Calculated properties

Q: What does PBEsol on HSE06 geometries give for Al on Zr's site next to La on Zr's site in HfZrO4 (Pc) (polar orthorhombic phase, Hf and Zr in alternate (001) planes, charge -1, spin 1/2, about C1 symmetry, nucleus: Zr with 7 O at 2.06 to 2.22 Å, 2.15 Å from the atom with the most spin) (remark: this charge is never the stable one; the isotropic part lacks core polarization)?
A: The Zr-91 spin-dipolar hyperfine constant A_dip (A∥ = A_iso + 2A_dip) is 0.18 MHz.

Task: estimate the r2SCAN on HSE06 geometries result for a pair made of a carbon-for-oxygen substitution and a hafnium-for-zirconium substitution in baddeleyite (zirconium dioxide) (charge +3, spin 1/2, on the O site with 3 Zr at a mean 2.09 Å, about C1 symmetry, nucleus: Zr with 7 O at 2.09 to 2.23 Å, 2.92 Å from the atom with the most spin) (remark: the isotropic part lacks core polarization; in a test radical the isotropic part was over 25% off the all-electron value).
Answer: Zr-91 spin-dipolar hyperfine constant A_dip (A∥ = A_iso + 2A_dip) -1.80 MHz

Task: estimate the r2SCAN on HSE06 geometries result for S on N's site next to Zr on Al's site in wurtzite AlN (P63mc) (charge 0, spin 1, about C3v symmetry, nucleus: Zr with 4 N at 2.12 to 2.46 Å and 1 S at 2.43 Å, part of the defect and with the most spin) (remark: hardly checked against measurements for such a metal; the orbital term is left out, and may be large; the isotropic part lacks core polarization; in a test radical the isotropic part was over 25% off the all-electron value).
Answer: Zr-91 spin-dipolar hyperfine constant A_dip (A∥ = A_iso + 2A_dip) -6.97 MHz

Q: What does r2SCAN on HSE06 geometries give for a pair made of a hafnium-for-silicon substitution and a zirconium-for-silicon substitution in low quartz (silica) (charge +1, spin 1/2, about C1 symmetry, nucleus: Zr with 6 O at 1.90 to 2.82 Å, part of the defect, 2.19 Å from the atom with the most spin) (remark: the isotropic part lacks core polarization; in a test radical the isotropic part was over 25% off the all-electron value)?
A: The Zr-91 spin-dipolar hyperfine constant A_dip (A∥ = A_iso + 2A_dip) is -0.22 MHz.

Q: What does hybrid DFT (HSE06) give for Si on Hf's site next to Zr on Hf's site in monoclinic HfO2 (P21/c) (charge -1, spin 1/2, about C1 symmetry, nucleus: Zr with 7 O at 2.09 to 2.22 Å, part of the defect, 3.33 Å from the atom with the most spin) (remark: the isotropic part lacks core polarization)?
A: The Zr-91 spin-dipolar hyperfine constant A_dip (A∥ = A_iso + 2A_dip) is 0.23 MHz.

Task: estimate the hybrid DFT (HSE06) result for a pair made of a fluorine-for-oxygen substitution and the zirconium vacancy in zirconium silicate (I4_1/amd) (charge 0, spin 1/2, about C1 symmetry, nucleus: Zr with 8 O at 1.98 to 2.41 Å, 2.41 Å from the atom with the most spin) (remark: this charge is never the stable one; the isotropic part lacks core polarization).
Answer: Zr-91 spin-dipolar hyperfine constant A_dip (A∥ = A_iso + 2A_dip) 0.27 MHz